Computed values

| Formula | System | Method | Remark | Result |
|---|---|---|---|---|
| the reaction Ru(CO)4* → Ru(CO)3* + CO* on Ru/Si-terminated CsCl-type RuSi(110) | - | optB88-vdW//rev-vdW-DF2 | the same calculation in rev-vdW-DF2 missed its lab check; an earlier saddle may be higher; it probably has a faster way to split; no saddle was found on the path | top of the proposed energy profile, referenced to the adsorbed reactant 0.30 eV; maximum energy along the proposed reaction path, relative to the gas-phase reactant -2.94 eV |
| loss of one H atom from adsorbed SiH4 to the Mo(110) surface, leaving SiH3* and H*, at a (CH3)3CN precoverage of 1.7 per nm² | periodic surface cell of 1.75 square nanometres | optB88-vdW//rev-vdW-DF2 | the same calculation in rev-vdW-DF2 missed its lab check on clean surfaces' barriers; an adsorbed state may be short-lived; it may split as it lands; no saddle was found on the path | top of the proposed energy profile, referenced to the adsorbed reactant 0.00 eV |
| SiHF3* → SiF3* + H* on W(110) | - | RPBE//rev-vdW-DF2 | it probably has a faster way to split; no saddle was found on the path; the reactant is unbound in this method, so this means little; the top lies below the separated reactants or products | top of the proposed energy profile, referenced to the adsorbed reactant -0.04 eV |
| the reaction CH3NC(CH3)NCH* → CH3NC(CH3)NC* + H* on Rh(111) | - | optB88-vdW//rev-vdW-DF2 | the same calculation in rev-vdW-DF2 missed its lab check; no saddle, as the path falls straight to the products | top of the proposed energy profile, referenced to the adsorbed reactant 0.60 eV |
| the reaction SiHCl* → SiCl* + H* on Si-terminated hexagonal MoSi2(10-11) | - | r²SCAN+rVV10//rev-vdW-DF2 | the same calculation in rev-vdW-DF2 missed its lab check; an earlier saddle may be higher; no saddle was found on the path | top of the proposed energy profile, referenced to the adsorbed reactant 0.05 eV |
| SiClI(ads) → SiCl(ads) + I(ads) on Si-terminated NiSi2(111) | - | rev-vdW-DF2 | this method missed its lab check; no saddle, as the path falls straight to the products; the top lies below the separated reactants or products | top of the proposed energy profile, referenced to the adsorbed reactant -0.06 eV |
| scission of SiCl3* into SiCl2* and Cl* on Si-terminated MnP-type RhSi(011) (cell axes ordered b < a < c) | - | RPBE//rev-vdW-DF2 | no saddle, as the path falls straight to the products; the top lies below the separated reactants or products | top of the proposed energy profile, referenced to the adsorbed reactant -0.09 eV |
| the reaction Mo(PF3)* → Mo* + PF3* on Si-terminated Mo3Si(110) | - | r²SCAN+rVV10//rev-vdW-DF2 | the same calculation in rev-vdW-DF2 missed its lab check; no saddle was found on the path | top of the proposed energy profile, referenced to the adsorbed reactant 1.32 eV |
| the reaction Ti(N(CH3)2)3* → Ti(N(CH3)2)2* + N(CH3)2* on Si-terminated C54-TiSi2(111) | - | optB88-vdW//rev-vdW-DF2 | the same calculation in rev-vdW-DF2 missed its lab check; no saddle, as the path falls straight to the products | top of the proposed energy profile, referenced to the adsorbed reactant 0.24 eV |
| O3* → O2* + O* on Ir(111) at a MeCp precoverage of 1.2 nm⁻² | periodic surface cell of 1.61 square nanometres | r²SCAN+rVV10//rev-vdW-DF2 | the same calculation in rev-vdW-DF2 missed its lab check on clean surfaces' barriers; an adsorbed state may be short-lived; it may split as it lands; no saddle, as the path falls straight to the products; the top lies below the separated reactants or products | top of the proposed energy profile, referenced to the adsorbed reactant -0.05 eV |
| *MoO2(NH)Cl2 → *MoO2(HCl)NCl on β-Mo2N(001) (Mo/N termination) | - | RPBE//rev-vdW-DF2 | no saddle was found on the path; the top lies below the separated reactants or products | top of the proposed energy profile, referenced to the adsorbed reactant 1.16 eV |
| cleavage of SiClCH2CHCH2* into CH2CHCH2* and SiCl* on IrSi(011) terminated by Si (axis convention b < a < c) | - | RPBE//rev-vdW-DF2 | no saddle was found on the path | top of the proposed energy profile, referenced to the adsorbed reactant 0.48 eV |
| adsorbed-state dissociation Sc(CH3NC(CH3)NCH2)* → Sc* + CH3NC(CH3)NCH2* on Al3Sc(111) terminated by both Al and Sc | - | optB88-vdW//rev-vdW-DF2 | the same calculation in rev-vdW-DF2 missed its lab check; no saddle was found on the path | top of the proposed energy profile, referenced to the adsorbed reactant 1.09 eV |
| the reaction NO* → N* + O* on Si-terminated ZrSi2(021) (axes c < a < b) | - | optB88-vdW//rev-vdW-DF2 | the same calculation in rev-vdW-DF2 missed its lab check; the surface itself rearranges; no saddle was found on the path | top of the proposed energy profile, referenced to the adsorbed reactant 0.21 eV |
| the reaction Al(C2H5)(EtCp)* → Al(EtCp)* + C2H5* on Al/Ir-terminated IrAl(110) | - | optB88-vdW//rev-vdW-DF2 | the same calculation in rev-vdW-DF2 missed its lab check; a much lower path may exist; no saddle was found on the path | top of the proposed energy profile, referenced to the adsorbed reactant 0.91 eV |
| OOH* → OH* + O* on Ru(0001) | - | RPBE//rev-vdW-DF2 | a bond is so stretched that an adsorbate may be little more than its pieces; the path may not begin at the reactant's pose; no saddle was found on the path | top of the proposed energy profile, referenced to the adsorbed reactant 0.00 eV |
| SiH2N(C(CH3)(NCH3))(CH3)* → Me-amd* + SiH2* on Ni-terminated δ-Ni2Si(100) (b < a < c) | Me-amd: N,N'-dimethylacetamidinate | r²SCAN+rVV10//rev-vdW-DF2 | the same calculation in rev-vdW-DF2 missed its lab check; no saddle was found on the path | top of the proposed energy profile, referenced to the adsorbed reactant 0.62 eV |
| AlH(CH3)2F(ads) → Al(CH3)2F(ads) + H(ads) on Al-terminated Al3Ta(110) | - | r²SCAN+rVV10//rev-vdW-DF2 | the same calculation in rev-vdW-DF2 missed its lab check; an earlier saddle may be higher; no saddle was found on the path; the top lies below the separated reactants or products | top of the proposed energy profile, referenced to the adsorbed reactant 0.03 eV |
| dissociation of adsorbed SiBr2CH3 into SiBrCH3* and Br* on Si-terminated t-WSi2(112) (tetragonal) | - | RPBE//rev-vdW-DF2 | no saddle, as the path falls straight to the products | top of the proposed energy profile, referenced to the adsorbed reactant 0.72 eV |
| reaction AlH2(Cp)* → AlH(Cp)* + H* on Al/Ni-terminated NiAl(110) | - | rev-vdW-DF2 | this method missed its lab check; no saddle, as the path falls straight to the products | top of the proposed energy profile, referenced to the adsorbed reactant 0.04 eV; maximum energy along the proposed reaction path, relative to the gas-phase reactant -2.03 eV |
| reaction AlCpI2* → AlCpI* + I* on Al/Co-terminated CoAl(110) | - | optB88-vdW//rev-vdW-DF2 | the same calculation in rev-vdW-DF2 missed its lab check; a bond is so stretched that an adsorbate may be little more than its pieces; close to its periodic image, so may depend on the cell's size; the barrier may be far too high, as the path may not begin at the reactant's lowest pose; no saddle was found on the path | top of the proposed energy profile, referenced to the adsorbed reactant 0.48 eV |
| decomposition of chemisorbed or physisorbed SiH2I2 to surface-bound SiHI2 and H on Co/Si-terminated CoSi2(110) | - | RPBE//rev-vdW-DF2 | it probably has a faster way to split; no saddle was found on the path | top of the proposed energy profile, referenced to the adsorbed reactant 0.06 eV; maximum energy along the proposed reaction path, relative to the gas-phase reactant 0.09 eV |
| reaction Cu(acac)2* → Cu(acac)* + acac* on Al-terminated θ-CuAl2(001) precovered with 1.6 CH3CH(CH2)CH3 per nm² | 1.83 nm² cell, acac: acetylacetonate | r²SCAN+rVV10//rev-vdW-DF2 | the same calculation in rev-vdW-DF2 missed its lab check on clean surfaces' barriers; a bond is so stretched that an adsorbate may be little more than its pieces; the layer rearranges into a lower form than its reference; a pose with a barely broken bond is lower; an adsorbed state may be short-lived; it may split as it lands; the surface itself rearranges; counts from the reactant's rearranged layer; no saddle, as the path falls straight to the products | top of the proposed energy profile, referenced to the adsorbed reactant 0.15 eV |
| reaction Ti(N(CH3)2)3(Cp)* → Ti(N(CH3)2)3* + (Cp)* on Al-terminated γ-TiAl(110) | - | r²SCAN+rVV10//rev-vdW-DF2 | the same calculation in rev-vdW-DF2 missed its lab check; no saddle, and the path may rise further; the slab's lower magnetic state isn't used | top of the proposed energy profile, referenced to the adsorbed reactant 0.67 eV; maximum energy along the proposed reaction path, relative to the gas-phase reactant -0.47 eV |
| Si2H6(ads) → 2 SiH3(ads) on TaSi2(10-12) with Si termination | - | RPBE//rev-vdW-DF2 | an adsorbate has partly split; it probably has a faster way to split; no saddle, as the path falls straight to the products | top of the proposed energy profile, referenced to the adsorbed reactant 0.23 eV |
| decomposition of chemisorbed or physisorbed CoH(PF3)4 to surface-bound Co(PF3)4 and H on Co/Si-terminated CoSi(100) | - | optB88-vdW//rev-vdW-DF2 | the same calculation in rev-vdW-DF2 missed its lab check; no saddle was found on the path | top of the proposed energy profile, referenced to the adsorbed reactant 0.26 eV; maximum energy along the proposed reaction path, relative to the gas-phase reactant -0.69 eV |
| reaction HI* → H* + I* on Ni/Si-terminated NiSi(010) (axes b < a < c) | - | RPBE//rev-vdW-DF2 | no saddle was found on the path | top of the proposed energy profile, referenced to the adsorbed reactant 0.00 eV; maximum energy along the proposed reaction path, relative to the gas-phase reactant 0.09 eV |
| the reaction Ti(NH3)I4* → TiI4* + NH3* on N/Ti-terminated TiN(100) | - | RPBE//rev-vdW-DF2 | no saddle, and the path may rise further; the top lies below the separated reactants or products | top of the proposed energy profile, referenced to the adsorbed reactant 0.32 eV |